Computed values

When Sc3CoC4 (Immm) (-3% uniaxial strain along [100], other dimensions held) is calculated with GGA-PBEsol, the DOS near E$_F$ (about ±0.2 eV) is 0.384 states/eV per atom, the strain energy per atom is 10.19 meV/atom and the uniaxial stress (tension positive) is -10.05 GPa. When Mo1 N2 W1 (P-3m1) (uniaxial strain ∥ [1-100]: +3%) is calculated with AM05, the DOS near E$_F$ (about ±0.2 eV) is 0.444 states/eV per atom and the average Fermi velocity is 7.212 10⁵ m/s. When Mn2 O1 Se1 (R-3m) is calculated with GGA-PBE (remark: doubtful), the DOS near E$_F$ (about ±0.2 eV) is 0.028 states/eV per atom. When Mo1 S3 Se1 Ta1 (P3m1) is calculated with r2SCAN+rVV10, the DOS near E$_F$ (about ±0.2 eV) is 0.392 states/eV per atom. We ran r²SCAN on tantalum phosphide (TaP) (P-6m2) and found that its DOS near E$_F$ (about ±0.2 eV) is 0.141 states/eV per atom. When Cu3 Pd7 (C2) is calculated with revPBE, the DOS near E$_F$ (about ±0.2 eV) is 1.273 states/eV per atom. We ran LAK on Ga2AlN2Sb (P3m1) and found that its DOS near E$_F$ (about ±0.2 eV) is 0.174 states/eV per atom. When Si4 Ta1 Ti1 Zr2 (Pmm2) is calculated with TPSS, the DOS near E$_F$ (about ±0.2 eV) is 0.427 states/eV per atom. We ran rSCAN on Al2 C1 Ge1 Zn1 (P3m1) (under 16 GPa pressure) and found that its DOS near E$_F$ (about ±0.2 eV) is 0.298 states/eV per atom. We ran revTPSS on Ru6AgNi (P-6m2) and found that its DOS near E$_F$ (about ±0.2 eV) is 1.506 states/eV per atom. We ran GGA-PBE on Al3 Ni1 Ru2 (Cmmm) (+1.5% (001) biaxial strain, out-of-plane dimension fixed) (remark: doubtful: the average over energy may be far from the value at the Fermi level itself, and can even change the other way) and found that its DOS near E$_F$ (about ±0.2 eV) is 0.274 states/eV per atom. We ran GGA-PBE on WGeSi (Cm) (+1% biaxial strain in the (001) plane) and found that its DOS near E$_F$ (about ±0.2 eV) is 0.189 states/eV per atom, its strain energy per atom is 3.959 meV/atom and its average in-plane normal stress (+ tensile, − compressive) is 4.325 GPa. When a nanosheet of titanium diselenide (TiSe$_2$) (with the lattice vectors of TiS$_2$) is calculated with GGA-PBEsol, the DOS near E$_F$ (about ±0.2 eV) is 0.357 states/eV per atom. When B2 AuCd (-0.5% (110) biaxial strain) is calculated with WC, the DOS near E$_F$ (about ±0.2 eV) is 0.247 states/eV per atom and the average Fermi velocity is 15.07 10⁵ m/s. We ran LDA on 6R-tantalum(IV) sulfide (initial symmetry R3m, configuration 2) and found that its DOS near E$_F$ (about ±0.2 eV) is 0.533 states/eV per atom. When WAl (Imma) is calculated with revPBE, the DOS near E$_F$ (about ±0.2 eV) is 0.561 states/eV per atom. When Mo1 S2 Se2 Ta1 (P-6m2) (+1.2% (0001) biaxial strain) is calculated with PBE+D3(BJ), the DOS near E$_F$ (about ±0.2 eV) is 0.451 states/eV per atom, the strain energy per atom is 4.089 meV/atom and the average in-plane normal stress (+ tensile, − compressive) is 2.778 GPa. When a nanosheet of Se4 Sn1 Zr1 is calculated with GGA-PBEsol, the DOS near E$_F$ (about ±0.2 eV) is 0.195 states/eV per atom. When Ir1 Mn1 (Cmmm) is calculated with WC (remark: not the ground state), the DOS near E$_F$ (about ±0.2 eV) is 0.942 states/eV per atom, the average Fermi velocity is 4.634 10⁵ m/s, the spin polarization ratio near the Fermi energy is 13.13 % and the max. atomic spin moment m$_s$ is 3.224 Bohr magnetons. When Bi1 Pb1 (P4/mmm) (-2% (110) biaxial strain) is calculated with GGA-PBE, the DOS near E$_F$ (about ±0.2 eV) is 0.529 states/eV per atom, the average Fermi velocity is 10.67 10⁵ m/s and the average in-plane normal stress (+ tensile, − compressive) is -0.445 GPa. We ran LDA (VWN) on Ag1 Al1 Cu1 Pt1 (Pmmm) and found that its DOS near E$_F$ (about ±0.2 eV) is 0.364 states/eV per atom and its average Fermi velocity is 7.242 10⁵ m/s. We ran r²SCAN on As1 Co1 Rh1 (P-62m) (under 4 GPa pressure) and found that its DOS near E$_F$ (about ±0.2 eV) is 0.594 states/eV per atom, its spin polarization ratio near the Fermi energy is -57.25 % and its max. atomic spin moment m$_s$ is 1.467 Bohr magnetons. When Ga1 N2 Y1 (P4/mmm) is calculated with PW91 (remark: doubtful), the DOS near E$_F$ (about ±0.2 eV) is 0.142 states/eV per atom. We ran r²SCAN on Co1 Ni1 Si4 (P4/mmm) (+2% (001) biaxial strain) and found that its DOS near E$_F$ (about ±0.2 eV) is 0.165 states/eV per atom. We ran GGA-PBE on Hf1 Si2 Ti1 (Pmc2$_1$) (-0.75% (001) biaxial strain) and found that its DOS near E$_F$ (about ±0.2 eV) is 0.282 states/eV per atom, its strain energy per atom is 1.661 meV/atom and its average in-plane normal stress (+ tensile, − compressive) is -2.077 GPa. When Ge1 Pt1 Si1 Ti1 (Pmc2$_1$) (+1.5% (001) biaxial strain) is calculated with GGA-PBE, the DOS near E$_F$ (about ±0.2 eV) is 0.593 states/eV per atom, the strain energy per atom is 2.838 meV/atom and the average in-plane normal stress (+ tensile, − compressive) is 2.106 GPa. We ran GGA-PBE on CsPdIn (F-43m) (at 1.5 GPa) and found that its DOS near E$_F$ (about ±0.2 eV) is 0.426 states/eV per atom and its average Fermi velocity is 3.551 10⁵ m/s. We ran GGA-PBEsol on Co3 Ru1 Si4 (R3) (-2% (0001) biaxial strain) and found that its DOS near E$_F$ (about ±0.2 eV) is 0.561 states/eV per atom, its spin polarization ratio near the Fermi energy is -33.39 % and its max. atomic spin moment m$_s$ is 0.266 Bohr magnetons. We ran GGA-PBE on Nb2 Se5 (I4/mmm) (under 2 GPa pressure) and found that its DOS near E$_F$ (about ±0.2 eV) is 0.512 states/eV per atom. When Ni2 Ru1 Si6 (P-3m1) (+1.6% (0001) biaxial strain) is calculated with LDA, the DOS near E$_F$ (about ±0.2 eV) is 0.274 states/eV per atom. When rammelsbergite (nickel diarsenide) (uniaxial strain ∥ [010]: +3.6%) is calculated with r²SCAN, the DOS near E$_F$ (about ±0.2 eV) is 0.395 states/eV per atom, the strain energy per atom is 14.67 meV/atom and the uniaxial stress (tension positive) is 7.790 GPa. We ran AM05 on Al1 C2 Cd1 Ti4 (P-6m2) and found that its DOS near E$_F$ (about ±0.2 eV) is 0.510 states/eV per atom.